formula  space group  system  functional  result
hexagonal Co1 Cu1  P-6m2  (11-20) slab, d<sub>slab</sub> = 5.0 Å  DFT (PBE)  average nearest-neighbor distance ⟨d<sub>NN</sub>⟩ 2.392 Å; vertical distance between the film's topmost and bottommost nuclei 3.713 Å; minimum atomic pair distance r<sub>min</sub> 2.340 Å
TiTaGe2  Amm2  (010) surface, 4.5 Å film  DFT (PBEsol)  average nearest-neighbor distance ⟨d<sub>NN</sub>⟩ 2.590 Å; vertical distance between the film's topmost and bottommost nuclei 2.787 Å; minimum atomic pair distance r<sub>min</sub> 2.499 Å
L11 NiCu  -  (11-20) slab, d<sub>slab</sub> = 6.2 Å  DFT (PBEsol)  average nearest-neighbor distance ⟨d<sub>NN</sub>⟩ 2.394 Å; vertical distance between the film's topmost and bottommost nuclei 4.919 Å; minimum atomic pair distance r<sub>min</sub> 2.336 Å
rutile GeO<sub>2</sub>  -  (100) slab, d<sub>slab</sub> = 17.7 Å  DFT (PBEsol)  average nearest-neighbor distance ⟨d<sub>NN</sub>⟩ 1.869 Å; vertical distance between the film's topmost and bottommost nuclei 17.46 Å; minimum atomic pair distance r<sub>min</sub> 1.822 Å
chalcopyrite AgGaSe2  I-42d  (110) surface, 4.2 Å film  DFT (r2SCAN)  average nearest-neighbor distance ⟨d<sub>NN</sub>⟩ 2.394 Å; vertical distance between the film's topmost and bottommost nuclei 3.332 Å; minimum atomic pair distance r<sub>min</sub> 2.336 Å
cubic ordered Nb<sub>0.5</sub>Ta<sub>0.5</sub>Mo  Fm-3m  (110) slab, d<sub>slab</sub> = 9.0 Å  DFT (PBEsol)  average nearest-neighbor distance ⟨d<sub>NN</sub>⟩ 2.706 Å; vertical distance between the film's topmost and bottommost nuclei 6.667 Å; minimum atomic pair distance r<sub>min</sub> 2.695 Å
SnGeO4  Cmmm  (100) surface, 13.1 Å film  DFT (PBE)  average nearest-neighbor distance ⟨d<sub>NN</sub>⟩ 1.929 Å; vertical distance between the film's topmost and bottommost nuclei 12.71 Å; minimum atomic pair distance r<sub>min</sub> 1.816 Å
Ga3NAs2  Imm2  (100) surface, 7.6 Å film  DFT (PBE)  average nearest-neighbor distance ⟨d<sub>NN</sub>⟩ 2.114 Å; vertical distance between the film's topmost and bottommost nuclei 6.481 Å; minimum atomic pair distance r<sub>min</sub> 1.885 Å
In2AlP2As  Cm  (010) surface, 10.3 Å film  DFT (r2SCAN)  average nearest-neighbor distance ⟨d<sub>NN</sub>⟩ 2.431 Å; vertical distance between the film's topmost and bottommost nuclei 8.915 Å; minimum atomic pair distance r<sub>min</sub> 2.311 Å
rhombohedral ordered AlP<sub>0.75</sub>As<sub>0.25</sub>  R3m  (11-20) slab, d<sub>slab</sub> = 9.8 Å  DFT (PBE)  average nearest-neighbor distance ⟨d<sub>NN</sub>⟩ 2.368 Å; vertical distance between the film's topmost and bottommost nuclei 8.581 Å; minimum atomic pair distance r<sub>min</sub> 2.327 Å
HfZrN2  Pmmn  (100) surface, 6.3 Å film  DFT (PBEsol)  average nearest-neighbor distance ⟨d<sub>NN</sub>⟩ 2.127 Å; vertical distance between the film's topmost and bottommost nuclei 4.648 Å; minimum atomic pair distance r<sub>min</sub> 2.057 Å
Hg1 Pd1  -  (110)-cut slab, approximately 11 Å thick, with Fe on the outermost Hg sites  DFT (LDA)  average nearest-neighbor distance ⟨d<sub>NN</sub>⟩ 2.660 Å; vertical distance between the top and bottom atoms 8.114 Å; first-neighbor distance from a substitutional site to the film's host atoms 2.558 Å
cubic Na3SbSe4  I-43m  (001) surface, 14.8 Å film  DFT (PBEsol)  average nearest-neighbor distance ⟨d<sub>NN</sub>⟩ 2.692 Å; vertical distance between the film's topmost and bottommost nuclei 14.03 Å; minimum atomic pair distance r<sub>min</sub> 2.483 Å
tetragonal ordered InP<sub>0.6</sub>As<sub>0.4</sub>  I-4m2  (100) slab, d<sub>slab</sub> = 4.2 Å  DFT (PBEsol)  average nearest-neighbor distance ⟨d<sub>NN</sub>⟩ 2.513 Å; vertical distance between the film's topmost and bottommost nuclei 2.917 Å; minimum atomic pair distance r<sub>min</sub> 2.482 Å
trigonal ordered Hg<sub>0.5</sub>Zn<sub>0.5</sub>O  P3m1  (11-20) slab, d<sub>slab</sub> = 5.1 Å  DFT (PBE)  average nearest-neighbor distance ⟨d<sub>NN</sub>⟩ 1.921 Å; vertical distance between the film's topmost and bottommost nuclei 3.759 Å; minimum atomic pair distance r<sub>min</sub> 1.832 Å
TiVS2  Pmc21  (010) surface, 17.4 Å film  DFT (PBEsol)  average nearest-neighbor distance ⟨d<sub>NN</sub>⟩ 2.326 Å; vertical distance between the film's topmost and bottommost nuclei 16.26 Å; minimum atomic pair distance r<sub>min</sub> 2.262 Å